Calculated properties

cuprite (copper(I) oxide), N replacing O (N_O), charge state -1
functional: r²SCAN
mean Bader charge on 4 Cu atoms at 1.8 Å from the defect centre: 0.47 e
mean Bader charge on 11 Cu atoms at 3.5 Å from the defect centre: 0.55 e
Bader charge on a single O atom at 3.7 Å from the defect centre: -1.11 e

one Cu atom on free-standing monolayer 1H-MoTe2 with one Mo vacancy, where it lands
functional: r²SCAN+rVV10
Bader charge on the Cu atom: 0.12 e
Hirshfeld moment on Cu: 0.02 μ_B
total magnetic moment: 3 μ_B
minimum Cu–Te distance: 2.51 Å
minimum Cu–Mo distance: 2.94 Å